Task: estimate the harmonic transition-state theory on optB88-vdW//rev-vdW-DF2 result for the reaction Al(CH3)Br* → AlBr* + CH3* on Mo(110) (remark: the same calculation in rev-vdW-DF2 missed its lab check on barriers; a bond is so stretched that an adsorbate may be little more than its pieces; the barrier may be far too high, as the path may not begin at the reactant's lowest pose; no saddle, as the path falls straight to the products).
Answer: log₁₀ of the forward rate constant kf (s⁻¹) at 200 °C 3.2, log₁₀ of the forward rate constant kf (s⁻¹) at 300 °C 4.7 and log₁₀ of the forward rate constant kf (s⁻¹) at 400 °C 5.7

Q: What does harmonic transition-state theory on RPBE//rev-vdW-DF2 give for the detachment of HN(CH₃)₂ from the Mo center of Mo(HN(CH₃)₂)(NH)* yielding Mo(NH)* and HN(CH₃)₂* on the Mo/N termination of β-Mo₂N(001)?
A: The log₁₀ of the forward rate constant kf (s⁻¹) at 200 °C is -0.3, the log₁₀ of the forward rate constant kf (s⁻¹) at 300 °C is 2.0 and the log₁₀ of the forward rate constant kf (s⁻¹) at 400 °C is 3.7.

Task: estimate the harmonic transition-state theory on rev-vdW-DF2 result for the reaction Ir(MeCp)(chd)* + O* → Ir(MeCp)* + cyclo[CH(O)CHCH2CH2CHCH]* on Ir(211) (chd: 1,3-cyclohexadiene) (remark: this method missed its lab check on barriers; a much lower path may exist; only an estimate, as no saddle converged).
Answer: 200 °C forward rate constant per site at unit coverages, log10(k/s⁻¹) -17.5, 300 °C forward rate constant per site at unit coverages, log10(k/s⁻¹) -12.1, 400 °C forward rate constant per site at unit coverages, log10(k/s⁻¹) -8.3 and log10(k_rev/s⁻¹) at 300 °C, per site at unit coverages -10.9

Q: What does harmonic transition-state theory on rev-vdW-DF2 give for the bond scission of adsorbed CH₃CH(CH₃)NCHCNC(CH₂)CH₃ that gives CH₃CH(CH₃)NCHC* and CH₃C(CH₂)N* on the Si-terminated (111) surface of NiSi₂ (remark: this method missed its lab check on barriers)?
A: The log₁₀ of the forward rate constant kf (s⁻¹) at 200 °C is 2.7, the log₁₀ of the forward rate constant kf (s⁻¹) at 300 °C is 4.5, the log₁₀ of the forward rate constant kf (s⁻¹) at 400 °C is 5.8 and the log10(k_rev/s⁻¹) at 300 °C, per site at unit coverages is 3.7.

Q: What does harmonic transition-state theory on rev-vdW-DF2 give for the decomposition of surface-bound CH₃Cl to surface-bound CH₃ and chlorine adatom on Co(0001) (remark: this method missed its lab check on barriers)?
A: The log₁₀ of the forward rate constant kf (s⁻¹) at 200 °C is 9.0, the log₁₀ of the forward rate constant kf (s⁻¹) at 300 °C is 9.8, the log₁₀ of the forward rate constant kf (s⁻¹) at 400 °C is 10.4, the log10(k_rev/s⁻¹) at 300 °C, per site at unit coverages is -4.3 and the log10 γ at 300 °C, γ = reaction probability per gas-surface collision is -1.4.

Task: estimate the harmonic transition-state theory on rev-vdW-DF2 result for the reaction Al(CH3CH(CH2)CH3)* → Al* + CH3CH(CH2)CH3* on Al-terminated Al3Ta(110) (remark: this method missed its lab check on barriers).
Answer: log₁₀ of the forward rate constant kf (s⁻¹) at 200 °C 6.3, log₁₀ of the forward rate constant kf (s⁻¹) at 300 °C 7.4, log₁₀ of the forward rate constant kf (s⁻¹) at 400 °C 8.2 and log10(k_rev/s⁻¹) at 300 °C, per site at unit coverages 6.7

Q: What does harmonic transition-state theory on RPBE//rev-vdW-DF2 give for the reaction iPr-amd* → CH3CH(CH3)NC(CH3)NC(CH3)CH3* + H* on Al/Ni-terminated NiAl(110) (iPr-amd: N,N'-diisopropylacetamidinate)?
A: The log₁₀ of the forward rate constant kf (s⁻¹) at 200 °C is -4.5, the log₁₀ of the forward rate constant kf (s⁻¹) at 300 °C is -1.6, the log₁₀ of the forward rate constant kf (s⁻¹) at 400 °C is 0.4 and the log10(k_rev/s⁻¹) at 300 °C, per site at unit coverages is 5.1.

Task: estimate the harmonic transition-state theory on rev-vdW-DF2 result for the reaction Al(C2H5)(Cp)* → Al(Cp)* + C2H5* on Al/Co-terminated CoAl(110) (remark: this method missed its lab check on barriers).
Answer: log₁₀ of the forward rate constant kf (s⁻¹) at 200 °C 1.1, log₁₀ of the forward rate constant kf (s⁻¹) at 300 °C 2.9, log₁₀ of the forward rate constant kf (s⁻¹) at 400 °C 4.2 and log10(k_rev/s⁻¹) at 300 °C, per site at unit coverages 5.0

Task: estimate the harmonic transition-state theory on r2SCAN+rVV10//rev-vdW-DF2 result for the reaction ScCp2Cl* + AlH3* → ScCp2* + AlH3Cl* on Al/Sc-terminated Al3Sc(111) (remark: the same calculation in rev-vdW-DF2 missed its lab check on barriers; a lower path, on which other bonds change too, may exist; only an estimate, as no saddle converged).
Answer: 200 °C forward rate constant per site at unit coverages, log10(k/s⁻¹) 5.3, 300 °C forward rate constant per site at unit coverages, log10(k/s⁻¹) 6.5, 400 °C forward rate constant per site at unit coverages, log10(k/s⁻¹) 7.4 and log10(k_rev/s⁻¹) at 300 °C, per site at unit coverages 10.5

Task: estimate the harmonic transition-state theory on RPBE//rev-vdW-DF2 result for Ru(acac)3* → Ru(acac)2* + acac* on Ru(10-11) (acac: acetylacetonate) (remark: close to its periodic image, so may depend on the cell's size).
Answer: log₁₀ of the forward rate constant kf (s⁻¹) at 200 °C 10.1, log₁₀ of the forward rate constant kf (s⁻¹) at 300 °C 10.7 and log₁₀ of the forward rate constant kf (s⁻¹) at 400 °C 11.1

Q: What does harmonic transition-state theory on rev-vdW-DF2 give for the reaction Co(CH₃N(CH₂)CH₂CH₂N(CH₃)CH₃)Cl₂* → CoCl₂* + CH₃N(CH₂)CH₂CH₂N(CH₃)CH₃* on Co/Si-terminated CoSi(100) (remark: this method missed its lab check on barriers; no saddle, as the path falls straight to the products)?
A: The log₁₀ of the forward rate constant kf (s⁻¹) at 200 °C is 12.5, the log₁₀ of the forward rate constant kf (s⁻¹) at 300 °C is 12.6, the log₁₀ of the forward rate constant kf (s⁻¹) at 400 °C is 12.7 and the log10(k_rev/s⁻¹) at 300 °C, per site at unit coverages is 9.7.

Q: What does harmonic transition-state theory on r2SCAN+rVV10//rev-vdW-DF2 give for cyclo[C(CH₂CH₃)(O)CHCCHCH]* + * → cyclo[C(CH₂CH₃)(O)CCCHCH]* + H* over Rh(211) (remark: the same calculation in rev-vdW-DF2 missed its lab check on barriers; the slab's lower magnetic state isn't used)?
A: The log₁₀ of the forward rate constant kf (s⁻¹) at 200 °C is 8.9, the log₁₀ of the forward rate constant kf (s⁻¹) at 300 °C is 9.8, the log₁₀ of the forward rate constant kf (s⁻¹) at 400 °C is 10.4 and the log10(k_rev/s⁻¹) at 300 °C, per site at unit coverages is 6.0.